First-principles data

| formula | system | functional | remark | Br-Si ICOHP (avg.), added Br attached to 1 Si [eV] | ICOBI bond index of the Br–Si bonds, averaged over added Br with Si coordination number 1 |
|---|---|---|---|---|---|
| partially Br-substituted Si(100)-(2×1):H (one H per dimer atom, 1.7 H nm⁻² exchanged for Br) | 1.18 nm² slab cell | r²SCAN+rVV10 | from a provisional projection | -6.14 | 0.90 |